Simulation summary

cubic Sc$_{3}$ThAs$_{4}$ (Pm$\bar{3}$m); rev-vdW-DF2; near-Fermi-level density of states (DOS, window half-width ≈ 0.4 eV): 0.316 states/eV per atom